| Formula | Case | Functional | I-Al Mayer bond order (additional bond between the two reactants) | Total Hirshfeld charge on the first reactant's atoms [e] |
|---|---|---|---|---|
| the product complex of the gas-phase ligand exchange HfI4 + Al(C2H5)3 → Hf(C2H5)I3 + Al(C2H5)2I | singlet | ωB97X-D3(BJ) | 0.64 | 0.09 |